- amorphous ternary oxide containing gallium and zinc in a mole ratio of 1 to 2, Zn atom (bonded to 4 O at 1.92 to 2.08 Å), quenched structure 1, no defects: r2SCAN meta-GGA (remark: such values missed their lab check; a learned potential made the glass) ⁶⁷Zn quadrupolar coupling constant C_Q 22.9 MHz, quadrupolar asymmetry parameter ηQ 0.41
- amorphous 2:1:1 indium-gallium-zinc oxide, Zn atom (bonded to 4 O; 3.21 Å from the defect) at an O vacancy (charge 0; the missing O was bonded to 1 In and 2 Ga; nearest metals In at 1.5 Å, Ga at 1.7 Å, Ga at 2.8 Å, Zn at 3.2 Å and Zn at 3.3 Å): LAK on r2SCAN geometries (remark: such values missed their lab check; a learned potential made the glass) ⁶⁷Zn quadrupolar coupling constant C_Q 28.7 MHz
- amorphous InGaZnO4, Zn atom (bonded to 4 O; 3.82 Å from the defect) at an O vacancy (charge +2; the missing O was bonded to 1 In, 1 Ga and 2 Zn; nearest metals Zn at 1.9 Å, Ga at 2.4 Å, Zn at 2.5 Å, In at 2.6 Å and Ga at 3.4 Å): r2SCAN meta-GGA (remark: such values missed their lab check; a learned potential made the glass; includes a lasting rearrangement of the glass) ⁶⁷Zn quadrupolar coupling constant C_Q -14.2 MHz, quadrupolar asymmetry parameter ηQ 0.72
- amorphous 1:3:6 indium-gallium-zinc oxide, Zn atom (bonded to 4 O; to 5 O without the defect; 3.60 Å from the defect) at interstitial H (charge -1; as a hydroxyl; nearest metals Zn at 2.4 Å, Zn at 2.7 Å, In at 2.7 Å, In at 2.7 Å and In at 2.8 Å): LAK on r2SCAN geometries (remark: such values missed their lab check; a learned potential made the glass; metals trap two of the electrons, and in HSE06 such forms are almost never as stable as charge +1; includes a lasting rearrangement of the glass) ⁶⁷Zn quadrupolar coupling constant C_Q 56.1 MHz
- amorphous In-Ga-Zn oxide (In:Ga:Zn = 1:1:4), Zn atom (neighbours O at 1.96, 1.98, 2.06 and 2.06 Å; nearest metal Zn at 3.08 Å; 2.13 Å from the defect) at an O vacancy (charge +2; the missing O was bonded to 1 In, 1 Ga and 2 Zn; nearest metals Zn at 1.7 Å, Zn at 2.1 Å, Ga at 2.3 Å, In at 2.7 Å and Zn at 3.1 Å): LAK on r2SCAN geometries (remark: such values missed their lab check; a learned potential made the glass) ⁶⁷Zn quadrupolar coupling constant C_Q 26.5 MHz, quadrupolar asymmetry parameter ηQ 0.21
- amorphous In-Zn oxide (In:Zn = 1:1), Zn atom (bonded to 4 O; 3.50 Å from the defect) at an O vacancy (charge 0; the missing O was bonded to 4 In; nearest metals In at 1.9 Å, In at 2.1 Å, In at 2.2 Å, In at 2.4 Å and Zn at 3.5 Å): LAK on r2SCAN geometries (remark: such values missed their lab check; a learned potential made the glass; it may ionize in a larger cell) ⁶⁷Zn quadrupolar coupling constant C_Q 25.6 MHz
- amorphous ternary oxide containing indium and zinc in a mole ratio of 2 to 1, Zn atom (bonded to 5 O; 3.60 Å from the defect) at interstitial H (charge -1; as a hydroxyl; nearest metals Zn at 2.2 Å, In at 2.6 Å, Zn at 2.9 Å, In at 3.1 Å and In at 3.1 Å): r2SCAN meta-GGA (remark: such values missed their lab check; a learned potential made the glass; the structure isn't a minimum in HSE06; it may ionize in a larger cell; metals trap two of the electrons, and in HSE06 such forms are almost never as stable as charge +1; includes a lasting rearrangement of the glass) ⁶⁷Zn quadrupolar coupling constant C_Q 12.7 MHz, quadrupolar asymmetry parameter ηQ 0.50
- amorphous ternary oxide containing indium and zinc in a mole ratio of 1 to 3, Zn atom (bonded to 4 O; 3.58 Å from the defect) at interstitial H (charge -1; as a hydroxyl; nearest metals Zn at 2.4 Å, In at 2.5 Å, Zn at 2.6 Å, In at 2.6 Å and Zn at 2.8 Å): HSE06 on r2SCAN geometries (remark: such values missed their lab check; a learned potential made the glass; metals trap two of the electrons, and in HSE06 such forms are almost never as stable as charge +1; includes a lasting rearrangement of the glass) ⁶⁷Zn quadrupolar coupling constant C_Q 45.0 MHz
- amorphous 3:1:2 indium-gallium-zinc oxide, Zn atom (bonded to 4 O at 1.94 to 2.01 Å), quenched structure 2, no defects: LAK on r2SCAN geometries (remark: such values missed their lab check; a learned potential made the glass) ⁶⁷Zn quadrupolar coupling constant C_Q 14.2 MHz